Formula & Method & Remark & Allen-Feldman thermal conductivity (600 K) [W/(m K)] \\
\hline
melt-quenched amorphous Sn0.68Zn0.32O1.68 & r2SCAN+rVV10 & a learned potential made the glass; this method failed its lab check; its conductivities tend to be low & 0.901 \\